DFT results

| formula | space group | functional | result |
|---|---|---|---|
| Ba2MgAg4Ga3 | P-4m2 | r2SCAN meta-GGA | mean Bader charge (Ba) 1.26 e; mean Bader charge (Mg) 1.35 e; mean Bader charge (Ag) -0.83 e; mean Bader charge (Ga) -0.17 e |
| Cs2Hg3Cl8 | C2/m | r²SCAN+rVV10 | mean Bader charge (Cs) 0.88 e; mean Bader charge (Hg) 0.90 e; mean Bader charge (Cl) -0.56 e |